formula; space group; theory; result
Tl3NpSb2Te6; C2/m; r2SCAN+rVV10; energy of formation -0.49 eV/atom
Mn5Fe5Si6; Amm2; r2SCAN meta-GGA; "log moment slope with log volume 1.12; hydrostatic bulk modulus 150 GPa"